Simulation summary

[DFT-r2SCAN] Bi₂Ga₆Ir₈Ba [No. 123]: K0 = 116 GPa